Computed values

compound	space group	case	method	remark	hole effective mass m_h* harmonically averaged over directions [m0]
Hf4SnS9Se	No. 156	pressurized to 4 GPa	rev-vdW-DF2	doubtful: the gap is so narrow that the bands may be inverted	0.301